DFT results

GdAgOSe (P4/nmm) by DFT (PBEsol) => me* 0.19 m_0
NaIF6 (R-3m) by r2SCAN meta-GGA (remark: doubtful) => me* 3.26 m_0
In2O4Sr (I4/mmm, No. 139) by PBEsol+D3(BJ) => me* 0.19 m_0
titanite-type CaGe2O5 (C2/c, No. 15), at 12 GPa by MVS => me* 0.38 m_0
rhombohedral BiFeO3, +1.8% shear strain between [0001] and [11-20] by HSE06 hybrid DFT => me* 2.05 m_0
ordered CsPbI0.75Cl2.25 (Pm, No. 6), +1% biaxial strain in the (100) plane by r2SCAN meta-GGA => me* 0.89 m_0
GeO8Pb5 (P-1, No. 2), +1% biaxial strain in the (001) plane by r2SCAN+rVV10 (remark: doubtful) => me* 1.39 m_0
F6PtSr (Fm-3m, No. 225), +1.5% biaxial strain in the (001) plane by DFT-LDA (remark: doubtful) => me* 1.46 m_0
Ba2Bi2O7 (C2/m, No. 12) by r2SCAN meta-GGA => me* 0.62 m_0
LaMg2O6Ta (R-3, No. 148), +3% uniaxial strain along [11-20] by N12 (remark: doubtful) => me* 2.90 m_0
C6H6O7 (P2_12_12_1, No. 19) by r2SCAN+rVV10 (remark: doubtful) => me* 6.00 m_0
RbZnAs (P63/mmc) by r2SCAN meta-GGA => me* 0.08 m_0